- Co6PdFe in Pmm2: DFT-PBEsol volume 11 Å³ per atom